Computed values

yttrium orthoniobate (#13), neutral Nb antisite on the Y site, 24-atom simulation cell, with respect to the elemental phases / r2SCAN meta-GGA / formation enthalpy: 5.34 eV
PbLi2Rb2O4(010) (#12), 3.4 Å thick film / r2SCAN meta-GGA / CBM depth below vacuum: 1.85 eV
NiFe2Mn(11-20) (#166), 6.1 Å thick film / DFT (PBEsol) (remark: doubtful) / WF: 4.20 eV
Pd3Mg2Sb(10-10) (#164), 3.9 Å thick film / DFT (PBEsol) / WF: 3.97 eV
Ag5Cu4 (P-3m1) / r2SCAN meta-GGA / density of states within about 0.4 eV of the Fermi energy: 0.278 states/eV per atom
AgPdSr2 (#123) / HSE06 hybrid DFT / density of states within about 0.2 eV of the Fermi energy: 0.409 states/eV per atom / average vF: 6.746 10⁵ m/s
InAg6Sb (#123), neutral missing Sb atom, calculated in a cell of 32 atoms / rVV10 / density of states within about 0.4 eV of the Fermi energy: 0.284 states/eV per atom
KNa2PO3S (Cm), neutral K vacancy, 32-atom cell / HSE12 / calculated largest eigenvalue gap in the neighborhood of the Fermi level: 5.333 eV / calculated highest occupied to lowest unoccupied eigenvalue gap: 0.051 eV / total spin moment ms of the cell: 1 μB / max. atomic spin moment ms: 0.296 μB